Calculated properties

Crystal & System & Theory & Remark & Principal ¹⁴N hyperfine value (smallest in size) [MHz] & Principal ¹⁴N hyperfine value (middle in size) [MHz] & Principal ¹⁴N hyperfine value (largest in size) [MHz] & Core-polarization part of the isotropic ¹⁴N hyperfine coupling [MHz] \\
\hline
w-AlN & Mg$_{Al}$–Ca$_{Al}$, charge 0, spin 1, about Cs symmetry, nucleus: N with 3 Al at 1.92 to 1.94 Å and 1 Ca at 2.22 Å, with the most spin & HSE06 hybrid DFT & the ground state is unsure & -5.81 & -5.89 & 47.4 & -17.6 \\